DFT results

Formula & Method & Remark & Result \\
\hline
Fm-3m Cu(110) on Fm-3m Au(110), fit 3 & r2SCAN+rVV10 & - & work of separation 3.04 J/m²; shortest distance across 2.49 Å; contact potential -0.481 eV \\
WC(10$\bar{1}$0)/MnAs(10$\bar{1}$0) interface, lattice match 2 & r2SCAN+rVV10 & - & work of separation 2.14 J/m²; shortest distance across 1.92 Å; contact potential 0.636 eV \\
bilayer LiPH2O2 & r2SCAN+rVV10 & - & work of separation 0.158 J/m²; shear stiffness 25.9 GPa/nm; gap between the layers' outermost nuclei 0.871 Å \\
F-43m AlAs(100) on Pnma SrSnO3(010), fit 2 & r2SCAN+rVV10 & - & work of separation 2.20 J/m²; shortest distance across 1.84 Å; interface dipole 1.62 eV \\
Tl(0001)/Al(111) interface & r2SCAN+rVV10 & - & work of separation 1.12 J/m²; shortest distance across 2.89 Å; contact potential -0.515 eV \\
AcH$_{2}$(110)/RbTbSe$_{2}$(10$\bar{1}$4) interface, lattice match 2 & r2SCAN+rVV10 & this method failed a lab check: work of separation & work of separation 0.814 J/m² \\
Li(110)/LaPd$_{3}$(100) interface, lattice match 4 & r2SCAN+rVV10 & - & work of separation 2.86 J/m²; shortest distance across 2.51 Å; contact potential -1.61 eV \\
CaHI(001)/BaSnO$_{3}$(100) interface & r2SCAN+rVV10 & - & work of separation 0.382 J/m²; shortest distance across 3.29 Å; interface dipole -0.986 eV \\